First-principles data

4H-SiC, C monovacancy complexed with a Mg-for-Si substitution, 4H polytype, charge -2, Cs symmetry, local vibrational mode: the 3rd highest of 3, mostly of atoms other than the defect's Mg, in a phonon gap by r²SCAN → mode KE fraction on one C (2.16 Å from defect Mg) 0.45, largest single-atom fractional contribution to the kinetic energy of the mode among 3 nearby silicon atoms 0.07, squared amplitude of the normalised mass-weighted eigenvector on a nearby Si atom (2nd largest value among 3 such atoms) 0.06, normalised kinetic energy distribution (KED) weight of the Si atom contributing 3rd most to the mode out of 3 nearby 0.06, higher of the kinetic energy distribution (KED) fractions for the 2 carbon atoms 2.10 Å from the defect's magnesium 0.03, fraction of the mode's kinetic energy localized on the defect's Mg atom 0.03
ordered Hf0.5Zr0.5O2 [No. 7], Si-for-Hf substitution complexed with a N-for-O substitution, polar orthorhombic phase, Hf and Zr in alternate (001) planes, charge -1, at a 4-fold site of O, C1 symmetry, local vibrational mode: the 3rd highest of 3 by r²SCAN → fraction of the mode's kinetic energy on one O atom 1.65 Å from the defect Si atom 0.35, fraction of the mode's kinetic energy on one O atom 1.64 Å from the defect Si atom 0.35, fraction of the mode's kinetic energy localized on the defect's N atom 0.14, fraction of the mode's kinetic energy localized on the defect's Si atom 0.08, fraction of the mode's kinetic energy on one O atom 1.74 Å from the defect Si atom 0.05
ZnO, Zn monovacancy complexed with a Si-for-Zn substitution, charge 0, C1 symmetry, local vibrational mode: the highest of 5 found about its light atoms, mainly a stretch of O-Si by r²SCAN (remark: further local modes may be missing) → fraction of the mode's kinetic energy on one O atom 1.62 Å from the defect Si atom 0.56, fraction of the mode's kinetic energy localized on the defect's Si atom 0.41, vibration angle of the defect's Si atom with respect to the c-axis 67 deg
C-type Y2O3, N-for-O substitution complexed with a N-for-O substitution, charge +2, C2 symmetry, local vibrational mode: the only one, mainly a stretch of N-N by r²SCAN → KE(N)/KE(mode) for one of the defect's two N atoms 0.50, E_kin(atom)/E_kin(mode) for the other of the two N atoms in the defect 0.50, vibration angle from a ⟨110⟩ direction for the other defect N atom 4 deg
GaN, N interstitial complexed with a B-for-Ga substitution, charge +2, Cs symmetry, local vibrational mode: the 3rd highest of 11 by r²SCAN → fraction of the mode's kinetic energy localized on the defect's B atom 0.31, fraction of the mode's kinetic energy on one N atom 1.47 Å from the defect B atom 0.18, fraction of the mode's kinetic energy on one N atom 1.46 Å from the defect B atom 0.16, fraction of the mode's kinetic energy localized on the defect's N atom 0.14, mode KE fraction on an N neighbour at 1.40 Å from the defect N (higher value of 2 such neighbours) 0.09, mode KE fraction on an N neighbour at 1.40 Å from the defect N (lower value of 2 such neighbours) 0.09
c-BN, H in an interstitial position complexed with a C-for-B substitution, charge 0, C3v symmetry, local vibrational mode: the 2nd highest of 2, a bend or wag of H across its bonds to C and N, 2-fold degenerate by r²SCAN → fraction of the mode's kinetic energy localized on the defect's H atom 0.91, fraction of the mode's kinetic energy localized on the defect's C atom 0.02
zinc-blende InP [F-43m], C on P's site next to C on P's site, charge +2, Cs symmetry, local vibrational mode: the 5th highest of 5, in a phonon gap by r²SCAN → E_kin(atom)/E_kin(mode) for the other of the two C atoms in the defect 0.32, KE(C)/KE(mode) for one of the defect's two C atoms 0.24, fraction of the mode's kinetic energy on one In atom 2.30 Å from the defect C atom 0.06, fraction of the mode's kinetic energy on one In atom 2.33 Å from the defect C atom 0.04, kinetic energy distribution (KED) fraction for the more strongly contributing of 2 In atoms located 2.58 Å from the defect C 0.04, kinetic energy distribution (KED) fraction for the more weakly contributing of 2 In atoms located 2.58 Å from the defect C 0.04